Simulation summary

With LAK on r2SCAN geometries, we obtain for a Zn atom (bonded to 3 O and 1 H; to 4 O without the defect; 1.69 Å from the defect) at interstitial H (charge -1; as H on metal; nearest metals Zn at 1.6 Å, Zn at 1.7 Å, Ga at 3.2 Å, Ga at 3.2 Å and Ga at 3.5 Å) in amorphous Ga-Zn oxide (Ga:Zn = 1:1) (remark: such values missed their lab check; a learned potential made the glass; usually not the lowest form at this charge; includes a lasting rearrangement of the glass) a quadrupole coupling C_Q of ⁶⁷Zn of 10.8 MHz.
With HISS, we obtain for interstitial H near the Si(001)/Si₂N₂O interface (depth 8.4 Å in Si (interface 1), bonded to 2 Si in charge state +1 and to 1 Si in charge state -1) (remark: one site in one model; the same calculation in HSE06 missed its lab check) an effective correlation energy U (charge 0) of -0.24 eV.
With DFT-r2SCAN, we obtain for an O atom (bonded to 3 Ga; 2.84 Å from the defect) at interstitial H (charge -1; as H on metal; nearest metals Ga at 1.6 Å, Ga at 1.8 Å, Ga at 3.3 Å, Ga at 3.3 Å and Ga at 3.4 Å) in amorphous Ga₂O₃ (remark: such values missed their lab check; a learned potential made the glass; usually not the lowest form at this charge) a quadrupole coupling C_Q of ¹⁷O of 5.23 MHz and a field-gradient asymmetry η of 0.27.
With RPBE on rescaled r2SCAN geometries, we obtain for a sulfur interstitial in Ti₂N (dititanium nitride) (P4₂/mnm) (most stable site, S replaces N and kicks it off its lattice site, S bonded to 6 Ti, displaced N off-lattice, S referenced to S₂ gas) (remark: not checked against measurements; the lowest interstitial has a host atom off its site, which may take a high barrier to reach; in the undisturbed crystal it would dissolve less, bind to vacancies more strongly and perhaps move faster) a solution energy (without zero-point energy) of -0.29 eV and a solution energy (with zero-point energy from r2SCAN) of -0.23 eV.